Co(0001) under 1.5% of biaxial tension by RPBE => d-band centre of top-layer Co with respect to EF -1.34 eV